Calculations on a Mg substitutional on B (Mg_{B}) in c-BN (charge state -1) with DFT-HSE06 yield an interatomic separation r(Mg-N) for the 4 N atoms closest to Mg of 1.81 Å and a force constant k of the Mg–N stretch (4 nearest N atoms) of 21.6 eV/Å².